Ba2SnTe3 (space group C2/c) | r2SCAN+rVV10 | volume 40.2 Å³/atom
TlVO3 (space group Pbcm) | r2SCAN | volume 16.7 Å³/atom
Ca8Ti15SnO40 (space group Cm) | r2SCANh | volume 12.8 Å³/atom
Sc2NpO6 (space group P321) | r2SCAN | shear modulus 55 GPa | Young's modulus 148 GPa
rock-salt InAs (space group Fm-3m), interstitial Se | r2SCAN | change of the cell's net moment with one Se atom added 0.00 μB
AgIn3P2Te2 (space group P-4m2) | r2SCAN | volume 29.6 Å³/atom
LiRu3Al4 (space group Pmmm), (112) facet | LDA | surface energy 2.19 J/m2
Pb8Zr4Ti3SnO24 (space group I4mm), (110) facet | r2SCAN | surface energy 1.01 J/m2